First-principles data

crystal	space group	experiment	method	remark	result
Pd2AgAl	P4/mmm, No. 123	-	r2SCAN	-	density 9.568 g/cm³; mean distance to the nearest neighbour 2.647 Å; lattice constant a 2.925 Å; lattice constant c 7.052 Å; mean distance from the Ag site to its 12 nearest neighbours 2.893 Å
ordered CsI2.5Cl0.5	R-3m, No. 166	-	r2SCAN	-	density 4.161 g/cm³; mean distance to the nearest neighbour 3.056 Å; lattice constant a 6.945 Å; lattice constant c 26.82 Å; mean distance from Cl to its nearest neighbour 2.660 Å; mean distance from I to its nearest neighbour 2.821 Å
Mg4BiPN6	Cm	-	r2SCAN	-	density 4.619 g/cm³; mean distance to the nearest neighbour 1.884 Å; lattice constant a 5.812 Å; lattice constant b 10.03 Å; lattice constant c 5.198 Å; β of the conventional cell 90.52 °
TaNb2Sn3Se6	P-62m, No. 189	-	r2SCAN	-	density 6.979 g/cm³; mean distance to the nearest neighbour 2.677 Å; lattice constant a 5.974 Å; lattice constant c 9.213 Å; mean distance from Ta to its 6 nearest neighbours 2.585 Å; mean distance from Nb to its 6 nearest neighbours 2.597 Å
Mn4Fe2Si3Ge3	Imm2, No. 44	-	r2SCAN	-	density 6.146 g/cm³; mean distance to the nearest neighbour 2.448 Å; lattice constant a 4.975 Å; lattice constant b 8.138 Å; lattice constant c 8.456 Å; mean distance from Ge to its 6 nearest neighbours 2.491 Å
BeHgZn3S5	R3m	-	r2SCAN	-	density 4.774 g/cm³; mean distance to the nearest neighbour 2.285 Å; lattice constant a 3.788 Å; lattice constant c 47.54 Å; mean distance from the Be site to its 4 nearest neighbours 2.231 Å
Sr2MoH2	Fmmm, No. 69	-	r2SCAN	-	density 3.814 g/cm³; mean distance to the nearest neighbour 2.687 Å; mean distance from Mo to its 20 nearest neighbours 3.920 Å
Sr4GeS5	I4/mmm	-	r2SCAN	-	density 3.689 g/cm³; mean distance to the nearest neighbour 2.899 Å; lattice constant a 4.207 Å; lattice constant c 29.69 Å; mean distance from the Ge site to its 6 nearest neighbours 2.926 Å
Rb2PdF2IBr	Pm, No. 6	-	r2SCAN	-	density 4.308 g/cm³; mean distance to the nearest neighbour 2.411 Å; lattice constant a 7.017 Å; lattice constant b 4.110 Å; lattice constant c 7.073 Å; β of the conventional cell 99.39 °
Ga2AlAs3	Cmc21, No. 36	-	r2SCAN	-	density 4.748 g/cm³; mean distance to the nearest neighbour 2.453 Å; lattice constant a 11.99 Å; lattice constant b 6.923 Å; lattice constant c 6.590 Å; mean distance from the As site to its 4 nearest neighbours 2.456 Å
ordered Hf0.5Ti0.5B2	P6/mmm, No. 191	-	r2SCAN	-	density 8.110 g/cm³; mean distance to the nearest neighbour 2.002 Å; lattice constant a 3.083 Å; lattice constant c 6.706 Å; mean distance from the Ti site to its 12 nearest neighbours 2.388 Å
Na2In3Br5	C2/m, No. 12	-	r2SCAN	-	density 4.084 g/cm³; mean distance to the nearest neighbour 3.034 Å; lattice constant a 14.60 Å; lattice constant b 4.442 Å; lattice constant c 11.50 Å; β of the conventional cell 120.5 °
ZrS2	R-3m, No. 166	ZrS2 (hexagonal, P-3m1): density = 3.82 g/cm³ (theoretical density)	rVV10	-	density 3.696 g/cm³; mean distance to the nearest neighbour 2.588 Å; lattice constant a 3.705 Å; lattice constant c 52.84 Å; mean distance from the Zr site to its 6 nearest neighbours 2.588 Å
Hg3Se2Te	P3m1, No. 156	-	r2SCAN	-	density 7.797 g/cm³; mean distance to the nearest neighbour 2.700 Å; lattice constant a 4.467 Å; lattice constant c 10.94 Å; mean distance from the Hg site to its 4 nearest neighbours 2.737 Å
SrBi2O4	C2/m	-	r2SCAN	-	density 7.155 g/cm³; mean distance to the nearest neighbour 2.211 Å; lattice constant a 11.92 Å; lattice constant b 3.624 Å; lattice constant c 6.592 Å; β of the conventional cell 111.8 °
Ag2In2SeS3	C2, No. 5	-	r2SCAN	-	density 5.069 g/cm³; mean distance to the nearest neighbour 2.513 Å; lattice constant a 12.90 Å; lattice constant b 5.916 Å; lattice constant c 5.997 Å; β of the conventional cell 117.3 °
YMnIr2Al	I-4m2, No. 119	-	r2SCAN	not the ground state	density 10.26 g/cm³; mean distance to the nearest neighbour 2.643 Å; lattice constant a 3.977 Å; lattice constant c 11.36 Å; mean distance from the Mn site to its 8 nearest neighbours 2.672 Å
Tl2Se5	I4/m, No. 87	-	r2SCAN	-	density 6.511 g/cm³; mean distance to the nearest neighbour 2.678 Å; lattice constant a 7.514 Å; lattice constant c 7.261 Å; mean distance from the Tl site to its 4 nearest neighbours 2.708 Å
VMoSi4C6	P3m1, No. 156	-	r2SCAN	-	density 4.185 g/cm³; mean distance to the nearest neighbour 1.901 Å; lattice constant a 3.094 Å; lattice constant c 15.85 Å; mean distance from the V site to its 4 nearest neighbours 1.957 Å
SrCuPdGa2	I-4m2	-	PBEsol	-	density 6.863 g/cm³; mean distance to the nearest neighbour 2.650 Å; lattice constant a 4.402 Å; lattice constant c 9.914 Å; mean distance from the Cu site to its 4 nearest neighbours 2.484 Å
La4Zn4Ge2InSn	Imm2, No. 44	-	PBEsol	-	density 6.910 g/cm³; mean distance to the nearest neighbour 2.775 Å; lattice constant a 4.389 Å; lattice constant b 17.15 Å; lattice constant c 7.638 Å; mean distance from Sn to its 3 nearest neighbours 2.552 Å
CdIn5	P4/mmm, No. 123	-	r2SCAN	-	density 7.449 g/cm³; mean distance to the nearest neighbour 3.255 Å; lattice constant a 3.368 Å; lattice constant c 13.49 Å; mean distance from the Cd site to its 12 nearest neighbours 3.255 Å
Sn4S7O	P1, No. 1	-	PBEsol	-	density 3.770 g/cm³; mean distance to the nearest neighbour 2.291 Å; lattice constant a 6.013 Å; lattice constant b 6.031 Å; lattice constant c 8.698 Å
KSrRhF6	P312, No. 149	-	r2SCAN	-	density 3.825 g/cm³; mean distance to the nearest neighbour 2.104 Å; lattice constant a 5.843 Å; lattice constant c 5.045 Å; mean distance from the K site to its 6 nearest neighbours 2.508 Å